Compound; Space group; Method; Rigidity modulus [GPa]; Elastic modulus (E) [GPa]
Mg2GaTi9N12; P-3m1; r2SCAN; 195; 472
LuTe3; Cmcm; r2SCAN; 20; 50
Ni2(PO4)F; Cc; r2SCAN; 57; 150
Al2SiAs2Se2; P-42m; r2SCAN+rVV10; 36; 91